Computed values

| crystal | space group | theory | effective density of states in the valence band at 300 K [cm^-3] | energy offset ΔE to the next same-spin valence band [eV] | energy offset to the valence-band maximum of the other spin channel [eV] |
|---|---|---|---|---|---|
| Ag2MnO8SrV2 | C2/c | r2SCAN+U | 1.7e+20 | 0.00 | 0.64 |